Calculated properties

CaLaPd2As2 [P-3m1]
functional: DFT (PBEsol)
B<sub>0</sub>: 86 GPa

Sr2Bi3 [Immm]
functional: DFT (PBEsol)
B<sub>0</sub>: 38 GPa

monoclinic Ta<sub>2</sub>Co<sub>3</sub>Cu<sub>3</sub> [Cm, monoclinic]
functional: EAM (force field)
B<sub>0</sub>: 194 GPa

cubic ScV<sub>3</sub>Ir<sub>12</sub> [Im-3m, cubic]
functional: PET-OMat-S (machine-learned potential)
B<sub>0</sub>: 289 GPa